Calculated properties

## gaseous GeF3I, name: trifluoroiodogermane
CCSD(T)//ωB97X-D3(BJ) results
remark: not checked against measurements; probably a little low, as the bonds to iodine come out too short
E(neutral) − E(anion) with both at the neutral equilibrium geometry: 0.56 eV
VDE of the anion: 3.38 eV

## gaseous SiCl2I2, name: dichlorodiiodosilane
PBE0-D3(BJ)//ωB97X-D3(BJ) results
remark: not checked against measurements
E(neutral) − E(anion) with both at the neutral equilibrium geometry: 0.41 eV
adiabatic EA: 1.61 eV
VDE of the anion: 2.79 eV

## gaseous CCl2Br2, name: dibromodichloromethane
B2GP-PLYP-D3(BJ)//ωB97X-D3(BJ) results
remark: not checked against measurements
E(neutral) − E(anion) with both at the neutral equilibrium geometry: 0.37 eV
adiabatic EA: 1.47 eV

## gaseous TaI5, name: tantalum pentaiodide
r²SCAN-D4//ωB97X-D3(BJ) results
remark: not checked against measurements; probably a little low, as the bonds to iodine come out too short
E(neutral) − E(anion) with both at the neutral equilibrium geometry: 2.59 eV
VDE of the anion: 2.78 eV

## gaseous Ni(CO)2(CNMe), name: dicarbonyl(methyl isocyanide)nickel
ωB97M-V//ωB97X-D3(BJ) results
remark: not checked against measurements
E(neutral) − E(anion) with both at the neutral equilibrium geometry: 0.03 eV
adiabatic EA: 0.40 eV
VDE of the anion: 1.00 eV

## gaseous FeCp, name: (cyclopentadienyl)iron
r²SCAN-D4//ωB97X-D3(BJ) results
remark: not checked against measurements; a ground state's spin is unsure
E(neutral) − E(anion) with both at the neutral equilibrium geometry: 0.78 eV
adiabatic EA: 0.82 eV

## gaseous BI, name: boron monoiodide
r²SCAN-D4//ωB97X-D3(BJ) results
remark: not checked against measurements
E(neutral) − E(anion) with both at the neutral equilibrium geometry: 0.57 eV
adiabatic EA: 0.80 eV
VDE of the anion: 1.00 eV

## gaseous Mo(EtCp)(CO)2(NO), name: dicarbonyl(ethylcyclopentadienyl)(nitrosyl)molybdenum
B2GP-PLYP-D3(BJ)//ωB97X-D3(BJ) results
remark: not checked against measurements
E(neutral) − E(anion) with both at the neutral equilibrium geometry: -0.22 eV